First-principles data

Formula, System, Method, Remark, Result
α-cristobalite SiO2(101) slab terminated by single silanols at a coverage of 4.9 nm⁻², "reaction O-H* + HfCl4 → O-HfCl3* + HCl at a full inhibitor layer of (dimethylamino)trimethylsilane (bound by SiMe3(NMe2) + H* → SiC3H9* + C2H7N; 2.5 per nm²), less one molecule per cell,, 1.63 nm² cell, gas at 10 Pa", transition-state theory on rev-vdW-DF2//r²SCAN+rVV10, "not checked against measurements; from a constrained structure, not a true saddle; with estimated vibrations", Arrhenius parameter Ea for the rate constant from the adsorbed state at 250 °C 0.60 eV; log10 of the rate constant from the adsorbed state in s⁻¹ at 250 °C 7.4; log10 γ (γ = reaction probability per collision) at 250 °C -2.0
amorphous HfO2 film surface with an areal OH density of 6.7/nm², "reaction [C7H5O2]* + Hf(NMe2)4 → NMe2* + [C7H5O2]Hf(NMe2)3* (Hf(NMe2)4 = tetrakis(dimethylamido)hafnium) at a full inhibitor layer of benzoic acid (bound by PhCOOH + OH* → C7H5O2* + H2O; 5.0 per nm²), less one molecule per cell,, 1.19 nm² cell, gas at 10 Pa", transition-state theory on r²SCAN+rVV10, "not checked against measurements; from a constrained structure, not a true saddle; one patch of a glass that a learned potential made; with estimated vibrations", log10 of the prefactor of the reaction from the adsorbed state in s⁻¹ at 250 °C 7.5; log10 of the rate constant from the adsorbed state in s⁻¹ at 250 °C -27.6
clean TiN(100), "reaction [C2H5S2]* + Ru(EtCp)2 → EtCp* + [C2H5S2]Ru(EtCp)* (Ru(EtCp)2 = bis(ethylcyclopentadienyl)ruthenium) at a full inhibitor layer of 1,2-ethanedithiol (bound by ethanedithiol → C2H5S2* + ½ H2; 3.4 per nm²), less one molecule per cell,, 1.78 nm² cell, gas at 10 Pa", transition-state theory on rev-vdW-DF2//r²SCAN+rVV10, not checked against measurements; an unconfirmed saddle; other bonds change too; the reference layer relaxed to a lower form; with estimated vibrations, "Arrhenius parameter Ea for the rate constant from the adsorbed state at 250 °C 2.12 eV; log10 of the rate constant from the adsorbed state in s⁻¹ at 250 °C -6.9; log10 of the reverse rate constant in s⁻¹ at 250 °C 4.1; log10 of the forward turnover frequency in s⁻¹ at 250 °C, neglecting the reverse reaction -12.1"
clean tungsten (110) surface, "reaction [C11H26NSi]* + Hf(NMe2)4 → NMe2* + [C11H26NSi]Hf(NMe2)3* (Hf(NMe2)4 = tetrakis(dimethylamido)hafnium) at a full inhibitor layer of (dimethylamino)dimethyl(octyl)silane (bound by SiMe2(nOct)(NMe2) → SiC11H26N* + CH3*; 1.3 per nm²), 1.48 nm² cell", optB88-vdW//r²SCAN+rVV10, "not checked against measurements; from a constrained structure, not a true saddle; its electronic state is in doubt", "ETS − EIS, with the adsorbed state as initial state (IS) 2.87 eV"
clean copper (111) surface, "reaction Si(NCO)4 → Si(NCO)3* + NCO*, 0.88 nm² cell", r²SCAN+rVV10, this method missed its lab check on barriers; a higher saddle may lie on the way; an unconfirmed saddle, "ETS − EIS, with the adsorbed state as initial state (IS) 1.08 eV; transition-state energy referenced to the reactants at infinite separation 0.28 eV"
clean ruthenium (0001) surface, "reaction Co(iPr-amd)2 → C16H33CoN4* + H* (by C-H scission; Co(iPr-amd)2 = bis(N,N'-diisopropylacetamidinato)cobalt), 1.57 nm² cell, gas at 10 Pa", transition-state theory on optB88-vdW//r²SCAN+rVV10, r2SCAN+rVV10 missed its lab check on sticking probabilities; the adsorbed molecule has a nearly broken bond, Arrhenius parameter Ea for the rate constant from the adsorbed state at 250 °C 0.42 eV; log10 of the rate constant from the adsorbed state in s⁻¹ at 250 °C 9.0